First-principles data

Q: What does HSE03 give for a Ta dopant on a Zr site in In$_{9}$Zr$_{2}$ (No. 164) (site fraction 1/6)?
A: The average DOS within approximately ±0.4 eV of the Fermi level is 0.379 states/eV per atom.

Q: What does DFT-PBEsol give for the (010) surface of CuLaO$_{3}$ (No. 57) (12.6 Å thick)?
A: The ionization potential (IP) is 4.73 eV.

Task: estimate the DFT-HSE06 result for a neutral Ga-on-Sc antisite defect in GaNScY$_{2}$ (No. 123) (30 atoms/cell).
Answer: average DOS within approximately ±0.4 eV of the Fermi level 0.351 states/eV per atom

Q: What does DFT-r2SCAN give for AgMg$_{4}$Pt$_{2}$ (No. 166)?
A: The a-axis lattice constant is 4.511 Å and the length of lattice vector c is 21.44 Å.

Q: What does DFT-HSE06 give for MoNbV$_{2}$ (No. 123)?
A: The average DOS within approximately ±0.2 eV of the Fermi level is 1.119 states/eV per atom and the mean Fermi speed is 4.728 10⁵ m/s.

Task: estimate the optPBE-vdW result for the (11-20) surface of BaPtZn (No. 194) (8.8 Å thick).
Answer: average DOS within approximately ±0.2 eV of the Fermi level 0.430 states/eV per atom

Task: estimate the DFT-PBEsol result for ordered In$_{0.5}$Ga$_{1.5}$B$_{2}$As$_{3}$Sb (No. 1).
Answer: formation energy per atom 0.11 eV/atom

Q: What does vdW-DF-cx give for a neutral Ru monovacancy (next to 2 Ge, 2 Mo, 4 Ru and 6 Si) in Ge$_{2}$Mo$_{2}$Ru$_{3}$Si$_{3}$ (No. 10) (30 atoms/cell)?
A: The average DOS within approximately ±0.4 eV of the Fermi level is 0.585 states/eV per atom.